ThScAs2 in P4/mmm by SCAN -> calculated band gap 0.00 eV
CoAgSi4 in R-3m, (11-20) surface, 7.6 Å film by DFT (PBEsol) -> calculated band gap 0.00 eV
Ta3Nb2Si3C2 in Imm2 by DFT-LDA -> density of states within about 0.4 eV of the Fermi level 0.636 states/eV per atom
WMoS3Se in Cm, no. 8 by DFT (PBE) (remark: doubtful: it includes the strain energy of another functional's geometry) -> energy of formation -0.83 eV/atom
orthorhombic MgGeN2 in Pna21, (100) surface, 11.0 Å film by DFT (PBEsol) -> surface energy 1.75 J/m2
SnGe in P3m1 by DFT (PBEsol) -> volume 28.8 Å³/atom
In5PAsSb3 in R3m, no. 160, (11-20) face, film thickness 4.5 Å by PBEsol+D3(BJ) -> electron affinity 3.53 eV
Co3Pt2Cu3 in P-4m2, no. 115, Ag replacing Pt (AgPt) (next to 8 Co and 4 Cu), doped with 12.5% silver by optB88-vdW -> density of states within about 0.4 eV of the Fermi level 1.006 states/eV per atom, spin polarisation near the Fermi level -63.26 %, net spin moment of the cell 22.52 μB, largest spin moment on one atom 1.679 μB
Tl2VCS in P-6m2, no. 187, (11-20) face, film thickness 5.1 Å by DFT-LDA -> work function 3.99 eV
W4S3Se5 in P3m1, neutral Se-on-W antisite (site 1 of 4), 36-atom cell by HSE06 hybrid DFT -> calculated gap between filled and empty levels 0.000 eV, net spin moment of the cell 0.000 μB, largest spin moment on one atom 0.000 μB
Sc2O3 in P-3m1, N substituting for O (6-fold site), 16.7% N by WC -> net spin moment of the cell 0.987 μB, largest spin moment on one atom 0.633 μB
orthorhombic MgSiN2, neutral N vacancy (VN) (site 2 of 2), simulation box of 32 atoms by DFT (PBE) -> net spin moment of the cell 1 μB, largest spin moment on one atom 0.281 μB
Pd3Au in Fm-3m, no. 225 by PET-MAD-S 1.6 (machine-learned potential) -> volume 15.7 Å³/atom
PbBi2Te4 in R3m, sheet, 1 layer by PET-MAD-S 1.6 (machine-learned potential) (remark: doubtful: it includes the strain energy of another functional's geometry) -> energy of formation -0.30 eV/atom
W2SSe3 in C2/m by GLLB-SC (remark: doubtful) -> mean electron mass 0.53 m_e
CdZnO2 in P3m1, no. 156, N replacing O (NO) (site 2 of 8), doped with 12.5% nitrogen by HSE06 hybrid DFT (remark: doubtful) -> net spin moment of the cell 0.362 μB, largest spin moment on one atom 0.244 μB
MnO2 in P42nm, no. 102, neutral Mn vacancy (VMn), simulation box of 36 atoms by RPBE+U (remark: doubtful: the moment doesn't fit the electron count, so bands are partly filled on this k-mesh) -> net spin moment of the cell 0.893 μB, largest spin moment on one atom 2.954 μB
alpha-PbO, freestanding sheet, 2-layer slab by rev-vdW-DF2 -> cleavage energy 0.29 J/m2
HfSnSe2Te2 in Pm, no. 6, freestanding sheet, number of layers: 1 by rev-vdW-DF2 -> calculated band gap 0.00 eV
CdZn3O4 in P3m1, no. 156, N replacing O (NO) (site 2 of 4), on 1 of 16 sublattice sites by SevenNet-0 (machine-learned potential) -> substitution energy 4.35 eV
SiGeO4 in Cmmm, no. 65, (100) face, film thickness 6.1 Å by HSE06@PBE -> ionization energy 9.58 eV
C54 TiSi2 in Fddd, no. 70, In replacing Si (InSi), (001)-oriented, in-plane biaxial strain of +2.4%, 1 of 24 sites doped by r2SCAN meta-GGA -> density of states within about 0.4 eV of the Fermi level 0.370 states/eV per atom
InAl2Ga3N6 in Pm by DFT (PBE) -> mean distance from Ga to its 4 nearest neighbours 1.983 Å, mean distance from Al to its 4 nearest neighbours 1.921 Å
frohbergite (FeTe2), S replacing Te (STe), on 1 of 16 sublattice sites by DFT (PBE) -> density of states within about 0.4 eV of the Fermi level 0.343 states/eV per atom